DFT results

We ran the Boltzmann equation for a metal (on r2SCAN's electron-phonon coupling, with PBEsol's spin-orbit correction) on Ni2Ta4N in Fd-3m and found that its electron mean free path λ at 300 K (r2SCAN, with any SOC correction) is 2.3 nm, its r2SCAN electron-phonon resistivity at 300 K, SOC-corrected where applicable is 126.84 μΩ-cm, its r2SCAN resistivity of a square wire of width 8 nm at 300 K, including any spin-orbit correction is 151.0 μΩ-cm, its Drude scattering time τ at 300 K is 9.3 fs, its ratio of worst-direction to best-direction resistivity in r2SCAN, after any SOC correction is 1.00 and its phonon-limited resistivity at 300 K along the most conductive direction (r2SCAN, with any spin-orbit correction) is 126.84 μΩ-cm.
When Ni3Fe2(SeO3)6·2H2O in P-1 (gap: own, wavelength: 193, period: 100, width: 30, height: 150) is calculated with Meep, on r2SCAN+U, the wire-grid PER at 193 nm is 30.5 dB and the transmission of the wire grid at 193 nm is 31 %.
When the (010) surface of Mn5Ga in Cmmm is calculated with DFT (r2SCAN), the E_surf is 1.65 J m-2.
We ran r2SCAN+U on AlNdCaO4 (110) in I4mm (remark: 4f levels left out) and found that its valence band maximum below the vacuum level is 6.07 eV.
We ran DFT (r2SCAN) on Cu4CsSe3 in P4/mmm and found that its average volume per atom is 21.1 Å^3/atom.
We ran Boltzmann equation in the hybrid HSE06 on Sr3Al3NbSi2O14 in P321 and found that its fractional contribution of the wave-like channel to κph at T = 300 K (BTE, HSE06 force constants) is 23.16 %, its ratio of maximum to minimum directional lattice thermal conductivity at 300 K from the Boltzmann transport equation with HSE06 is 1.45, its κL along the lowest-κ direction at 300 K (HSE06, BTE) is 2.16 W m⁻¹ K⁻¹, its HSE06 average phonon linewidth-to-frequency ratio at 300 K is 2.3 % and its average κL at 300 K (HSE06, BTE) is 2.49 W m⁻¹ K⁻¹.
When Os2Si3 in Pbcn is calculated with hybrid DFT (HSE06), the computed band gap Eg is 1.43 eV. Measurements on it find a band gap of 2.3 eV (orthorhombic).
We ran Boltzmann equation in r2SCAN+rVV10 on MgHgS2 in P-4m2 and found that its relative coherence contribution to the lattice thermal conductivity at 300 K (BTE, r2SCAN) is 4.69 %, its max-to-min anisotropy ratio of the phonon thermal conductivity at 300 K from r²SCAN BTE calculations is 2.34, its minimum principal component of κph(300 K) from the BTE at the r²SCAN level is 1.18 W m⁻¹ K⁻¹, its ⟨Γ/ω⟩ (phonon BTE, r2SCAN, 300 K) is 4.27 % and its direction-averaged lattice thermal conductivity κL at 300 K from dispersion-corrected r2SCAN is 2.2 W m⁻¹ K⁻¹.